We ran r2SCAN meta-GGA on the cubic perovskite KPaO3(210) surface and found that its surface energy is 1.15 J/m².
When the A15 Nb3In(210) surface is calculated with r2SCAN meta-GGA, the surface energy is 1.95 J/m².